[DFT-PBEsol] H/Si(001)-(2×1) (fully covered apart from the reacting sites), band of the symmetric Si-H stretch of SiH2 bonded to Cl and Si (one mode per cell) at the reacting site after the step SiH2Cl2(g) → SiH2Cl* + Cl* (at the two atoms of one dimer (bare Si and bare Si)), 2.4 nm² cell (remark: not checked against measurements; the product may have lower forms): out-of-plane IR intensity per cell = 3.2 km/mol
[rev-vdW-DF2] hydroxylated α-Al2O3(0001), with 15.3 bridging OH per nm², band of the bend of OH bonded to two Al (the 4th highest in wavenumber of 4 such; one mode per cell) at the reacting site after the step O-H* + MoOCl4 → O-MoOCl3* + HCl, 1.4 nm² cell (remark: not checked against measurements; the product may have lower forms; less sure, as it couples to atoms that were held): out-of-plane IR intensity per cell = 5.5 km/mol
[rev-vdW-DF2] (101)-oriented alpha-cristobalite SiO2 with 4.9 Q3 Si-OH surface sites per nm², band of the O-H stretch of hydrogen-bonded OH bonded to Si (one mode per cell) at the reacting site after the step Hf-O-H* + SiH3(NiPr2) → Hf-O-SiH3* + HNiPr2 (earlier: HfCl4 binds at O-H and loses Cl as HCl, then H2O replaces the grafted group's Cl with OH, releasing HCl (three times)), 1.6 nm² cell (remark: not checked against measurements; the product may have lower forms): out-of-plane IR intensity per cell = 240 km/mol
[r2SCAN+rVV10] fully passivated Ge(100)-2×1 with one OH on each dimer atom along one side of the row and one H on each along the other, band of the O-H stretch of OH bonded to Ge (one mode per cell) at the reacting site after the step O-H* + SiMe3(NMe2) → O-SiMe3* + HNMe2, 1.3 nm² cell (remark: not checked against measurements; this method's intensities are noisy on Si and Ge, and weak ones by twofold or more; the product may have lower forms): out-of-plane IR intensity per cell = 24 km/mol
[DFT-PBEsol] 4H-SiC(0001) surface with each topmost Si atom terminated by one H, band of the rock of CH3 bonded to Si (the highest in wavenumber of 3 such; 3 modes per cell) at the reacting site after the step Si-H* + SiMe3(NMe2) → Si-SiMe3* + HNMe2, 1.0 nm² cell (remark: not checked against measurements; the product may have lower forms; rough, from few k-points): in-plane infrared intensity Ix + Iy per cell = 200 km/mol
[DFT-PBEsol] β-Si3N4(0001) surface terminated with 6.0 NH2 and 6.0 NH per nm², band of the scissor of NH2 bonded to Si (2 modes per cell) at the reacting site before the step N-H* + SiMe2(NMe2)2 → N-SiMe2(NMe2)* + HNMe2, 1.5 nm² cell (remark: not checked against measurements; rough, from few k-points): in-plane infrared intensity Ix + Iy per cell = 14 km/mol
[DFT-PBEsol] clean Si0.75Ge0.25(001)-2×1, band of the rock of GeH3 bonded to Si (mixed with the motion of the slab's own bonds; 2 modes per cell) at the reacting site after the step GeH4(g) → GeH3* + H* (at the two atoms of one dimer (bare Si and bare Si)), 2.4 nm² cell (remark: not checked against measurements; the product may have lower forms): out-of-plane IR intensity per cell = 1.1 km/mol
[rev-vdW-DF2] hydroxyl-covered monoclinic HfO2(001) with 7.6 bridged OH groups per nm², band of the bend of OH bonded to two Hf (the highest in wavenumber of 3 such; one mode per cell) at the reacting site after the step O-H* + SiMe3(NMe2) → O-SiMe3* + HNMe2, 1.1 nm² cell (remark: not checked against measurements; the product may have lower forms): out-of-plane IR intensity per cell = 0.2 km/mol